Computed values

According to r2SCAN, InTe [P-6m2] has a refractive indices for light polarised (across c) of 2.960 and a refractive indices for light polarised (along c) of 2.851.

At the r2SCAN and r2SCAN+rVV10 level, monoclinic selenium monosulfide [C2] shows a refractive indices for light polarised (along b) of 2.273, a refractive indices for light polarised (at θ = 88° from z and φ = 180° from x) of 2.473 and a refractive indices for light polarised (at θ = 2° from z and φ = 0° from x) of 2.941.

According to r2SCAN, tetragonal AgMgPO₄ [I4̄] has a refractive indices for light polarised (across c) of 1.622 and a refractive indices for light polarised (along c) of 1.628.

At the r2SCAN level, monoclinic Tl₂ZnI₄ [P2₁] shows a refractive indices for light polarised (along b) of 2.200, a refractive indices for light polarised (at θ = 81° from z and φ = 0° from x) of 2.224 and a refractive indices for light polarised (at θ = 9° from z and φ = 180° from x) of 2.255.

At the r2SCAN and r2SCAN+rVV10 level, orthorhombic InAlP₂S₈ [P222] shows a refractive indices for light polarised (along a) of 1.981, a refractive indices for light polarised (along b) of 2.024 and a refractive indices for light polarised (along c) of 1.907.

According to r2SCAN, tetragonal MgHgSi₂As₄ [I4̄] has a refractive indices for light polarised (across c) of 3.419 and a refractive indices for light polarised (along c) of 3.350.

At the r2SCAN and r2SCAN+rVV10 level, orthorhombic SrAu₂GeSe₄ [I222] shows a refractive indices for light polarised (along a) of 2.942, a refractive indices for light polarised (along b) of 2.500 and a refractive indices for light polarised (along c) of 2.755.

At the r2SCAN and r2SCAN+rVV10 level, tetragonal Ag₂AlSbTe₄ [I4̄] shows a refractive indices for light polarised (across c) of 3.290 and a refractive indices for light polarised (along c) of 3.333.

According to r2SCAN, orthorhombic yttrium oxytungstate [P2₁2₁2₁] has a refractive indices for light polarised (along a) of 2.068, a refractive indices for light polarised (along b) of 2.070 and a refractive indices for light polarised (along c) of 2.068.

At the r2SCAN level, trigonal BaSrZn₂O₂Te₂ [P3m1] shows a refractive indices for light polarised (across c) of 2.438 and a refractive indices for light polarised (along c) of 2.130.

At the r2SCAN level, CsTmSiS4 [P212121] shows a refractive indices for light polarised (along a) of 2.158, a refractive indices for light polarised (along b) of 2.119 and a refractive indices for light polarised (along c) of 1.953.

According to r2SCAN and r2SCAN+rVV10, trigonal ordered Mg₀.₈Cd₀.₂Te [P3m1] has a refractive indices for light polarised (across c) of 2.316 and a refractive indices for light polarised (along c) of 2.319.

According to r2SCAN, YAgSe2 [P-421m] has a refractive indices for light polarised (across c) of 2.841 and a refractive indices for light polarised (along c) of 2.714.

According to r2SCAN, ZnHf(SO4)3 [R3c] has a refractive indices for light polarised (across c) of 1.613 and a refractive indices for light polarised (along c) of 1.597.

At the r2SCAN level, rhombohedral ZnIn₄P₄S [R3m] shows a refractive indices for light polarised (across c) of 2.961 and a refractive indices for light polarised (along c) of 2.924.

According to r2SCAN, monoclinic ordered FeAs₀.₅P₁.₅ [Pm] has a refractive indices for light polarised (along b) of 4.206, a refractive indices for light polarised (along a) of 4.385 and a refractive indices for light polarised (along c) of 4.597.

According to r2SCAN, tetragonal Ag₄TiSe₄ [I4̄2m] has a refractive indices for light polarised (across c) of 2.820 and a refractive indices for light polarised (along c) of 2.764.

According to r2SCAN, tetragonal SrCu₂F₈ [I422] has a refractive indices for light polarised (across c) of 1.546 and a refractive indices for light polarised (along c) of 1.615.

According to r2SCAN and r2SCAN+rVV10, orthorhombic In₅P₃S₃ [Pmm2] has a refractive indices for light polarised (along a) of 2.720, a refractive indices for light polarised (along b) of 2.664 and a refractive indices for light polarised (along c) of 2.678.

According to r2SCAN, monoclinic ordered Mg₀.₅Zn₀.₅Se [Cm] has a refractive indices for light polarised (at θ = 5° from z and φ = 0° from x) of 2.262, a refractive indices for light polarised (at θ = 85° from z and φ = 180° from x) of 2.280 and a refractive indices for light polarised (along b) of 2.295.

According to r2SCAN, Cu3PS4 [I-42m] has a refractive indices for light polarised (across c) of 3.002 and a refractive indices for light polarised (along c) of 3.044.

At the r2SCAN level, rhombohedral GeP₂Se₆ [R3] shows a refractive indices for light polarised (across c) of 3.355 and a refractive indices for light polarised (along c) of 2.633.

According to r2SCAN and r2SCAN+rVV10, tetragonal BaGa₂Se₄ [I422] has a refractive indices for light polarised (across c) of 2.265 and a refractive indices for light polarised (along c) of 2.534.

At the r2SCAN level, monoclinic copper aluminum telluride [Pm] shows a refractive indices for light polarised (at θ = 8° from z and φ = 0° from x) of 2.578, a refractive indices for light polarised (along b) of 2.848 and a refractive indices for light polarised (at θ = 82° from z and φ = 180° from x) of 2.869. In experiments on CuAlTe2 (chalcopyrite, I-42d), the refractive index is 3.3.